Simulation summary

| formula | space group | case | functional | remark | computed band gap Eg [eV] | experiment |
|---|---|---|---|---|---|---|
| trigonal Mn2PbF6 | P-31m, no. 162 | - | HSE | - | 4.49 | - |
| Na3LiO4 | Amm2 | - | HSE | - | 4.24 | - |
| trigonal ordered In0.125Ga0.875Te0.25Se0.75 | P3m1, no. 156 | - | HSE06+D3 | - | 0.84 | - |
| trigonal TiLi2Cl6 | P-31m, no. 162 | - | CAM-B3LYP | - | 6.66 | - |
| rhombohedral NaCl (sodium chloride) | R3m, no. 160 | -3% biaxial strain in the (11-20) plane | HSE | - | 6.17 | unstrained NaCl (Fm-3m): band gap 8.8 eV (single crystal, approximate, from Wannier-Mott exciton series limit) |
| rhombohedral GaIrRuCr | R3m, no. 160 | +1% uniaxial strain along [1-100] | HSE | doubtful | 0.22 | - |
| monoclinic PbSn3MgSe5 | Cm, no. 8 | +0.5% uniaxial strain along [001] | optB88-vdW | - | 0.26 | - |
| monoclinic C2H6Hg | P21/c, no. 14 | - | DD-RSH-CAM | - | 6.55 | - |